{"formula": "orthorhombic LiNbO3", "sg": "No. 63", "xc": "SevenNet-l3i5 (machine-learned potential)", "ΔE relative to R3c [meV per atom]": 106.8}